Within r²SCAN shifted to the HSE06 gap, Na2HoWO4(PO4) (Ibca) is found to have an a-axis refractive index at 589 nm of 1.71, a refractive index for 589 nm light polarised parallel to the b-axis of 1.75 and a refractive index nc at 589 nm of 1.72.
Within r²SCAN+rVV10, NiCoMnTe₃ (P2₁/m, no. 11) is found to have an occupation n_3d per Ni atom of 8.9, a mean energy of the filled nickel 3d states measured from the Fermi level of -2.17 eV, an occupation n_3d per Co atom of 7.8, a mean energy of the filled cobalt 3d states measured from the Fermi level of -2.27 eV, an occupation n_3d per Mn atom of 5.6 and a mean energy of the filled manganese 3d states measured from the Fermi level of -3.14 eV.
RbAuZrTe3 (P21/m) was studied in r²SCAN+rVV10, where its effective mass of electrons equals 0.57 m0.
Within r2SCAN, Ti₅Ta₄Nb (C2/m, no. 12) is found to have a volume scaling exponent of the magnetic moment of 4.62 and an incompressibility K of 140 GPa.
Within r2SCAN, Fe₂Pd₃Au (P4/mmm, no. 123) (remark: metallic, and in good metals electrons carry most of the heat) is found to have a Pugh's ratio B/G of 3.53, a longitudinal elastic wave velocity (vl) of 4.45 km s⁻¹, a transverse acoustic velocity of 2.02 km s⁻¹, a mean sound velocity vm of 2.28 km s⁻¹, a Debye temperature θD of 278 K and a theoretical minimum κL of 0.79 W m⁻¹ K⁻¹.
Within r2SCAN, Ca₃NiP₄ (Immm, no. 71) is found to have a real part of the dielectric constant at a wavelength of 633 nm of 4.9 and an imaginary dielectric function ε2(633 nm) of 6.2.
Within r²SCAN+rVV10, Sc₂HfTe₄ (C2/m, no. 12) is found to have a modulus of rigidity of 34.3 GPa, a Young's modulus of 85.6 GPa, a Poisson ratio (ν) of 0.25, a density ρ of 6.64 g/cm^3, an incompressibility K of 55.9 GPa and a Ranganathan–Ostoja-Starzewski anisotropy index of 0.65.
Within r2SCAN, Ti6CoRh5 (Cmmm) is found to have a main component Vzz of the EFG tensor at Co of 2.27 ×10²¹ V/m², a cobalt electric field gradient (EFG) asymmetry parameter of 0.06, a magnitude of e²qQ/h at the Co site of 23.1 MHz and a highest nuclear quadrupole resonance frequency of cobalt of 4.94 MHz.
NdCdGa (P-62m) was studied in r2SCAN, where its occupation n_5d per Nd atom equals 2.3, its mean energy of the filled neodymium 5d states measured from the Fermi level equals -2.00 eV, its occupation n_4d per Cd atom equals 9.9, its mean energy of the filled cadmium 4d states measured from the Fermi level equals -9.23 eV, its occupation n_4s per Ga atom equals 1.3 and its mean energy of the filled gallium 4s states measured from the Fermi level equals -6.25 eV.
Ni₄Pt₄Cu (I4/mmm, no. 139) was studied in r2SCAN, where its L* value equals 85, its CIE a* equals 1, its yellowness (b*) equals 5 and its colour coordinate C* (CIELAB) equals 5.
La₂Pd₄Sn₃Ge (P4̄m2, no. 115) was studied in r2SCAN, where its 450 nm reflectance equals 32 %, its 550 nm reflectance equals 53 %, its 633 nm reflectance equals 55 % and its 650 nm reflectance equals 56 %.
KSr₂YI₈ (P2/m, no. 10) was studied in r²SCAN+rVV10, where its calculated minimum direct band gap equals 3.53 eV and its calculated band gap with SOC equals 3.21 eV.
NaW₇O₁₇(PO₄)₂ (P1, no. 1) was studied in r²SCAN+U, where its mean atomic volume equals 14 Å3/atom.
Within r2SCAN, Mg₂Au₃ (Fdd2, no. 43) is found to have a density of states at the Fermi energy of 0.27 per eV per atom.
MgMn₅Se₆ (C2/m, no. 12) was studied in r2SCAN, where its main component Vzz of the EFG tensor at Mg equals 0.065 ×10²¹ V/m², its magnesium electric field gradient (EFG) asymmetry parameter equals 0.72, its magnitude of e²qQ/h at the Mg site equals 0.313 MHz and its highest nuclear quadrupole resonance frequency of magnesium equals 0.087 MHz.
Within r2SCAN, Y₄Ru₃Pd (P4/mmm, no. 123) is found to have an occupation n_4d per Y atom of 2.0, a mean energy of the filled yttrium 4d states measured from the Fermi level of -1.90 eV, an occupation n_4d per Ru atom of 7.5, a mean energy of the filled ruthenium 4d states measured from the Fermi level of -1.48 eV, an occupation n_4d per Pd atom of 9.3 and a mean energy of the filled palladium 4d states measured from the Fermi level of -3.25 eV.